Computed values

According to r2SCAN+D4, TaSbO3 in C2/m has a ΔEf of -2.31 eV/atom. At the r²SCAN level, TiTaFe3Al in P63mc shows a ΔEf of -0.27 eV/atom. According to r2SCAN+rVV10, CsH in P63/mmc has a ΔEf of -0.27 eV/atom. Experiment gives CsH (cubic, Fm-3m) a formation enthalpy of -0.259 eV/atom. At the r2SCAN+rVV10 level, BaSi3P2S4 in C2 shows a ΔEf of -0.93 eV/atom. According to r²SCAN, La6N5F3 in R-3m has a ΔEf of -2.28 eV/atom. According to r²SCAN, LiNiZnAl in F-43m has a ΔEf of -0.35 eV/atom. At the r²SCAN level, Li3Sc3Pt2Sn3 in P3m1 shows a ΔEf of -0.81 eV/atom. At the r2SCAN+U level, ZnMn4O5 in P3m1 shows a ΔEf of -1.89 eV/atom. According to r²SCAN, YCo2Si2 in I4/mmm (no spin) has a ΔEf of -0.76 eV/atom. At the PBE+D3 level, NOCl2 in P21 shows a ΔEf of -0.12 eV/atom. According to r2SCAN+U+rVV10, CrRuBr6 in P2/c has a ΔEf of -0.70 eV/atom. At the r²SCAN level, La2Pt3Ge5 in P4/nmm shows a ΔEf of -0.91 eV/atom. At the PBE level, Hf2B2C in R-3m shows a ΔEf of -0.94 eV/atom. At the PBE level, Pb2SnF6 in C2/m shows a ΔEf of -2.32 eV/atom. At the r2SCAN+U level, BaFeSiO4 in Cc shows a ΔEf of -2.78 eV/atom. According to PBE, Pd3Pb2S2 in Pmna has a ΔEf of -0.40 eV/atom.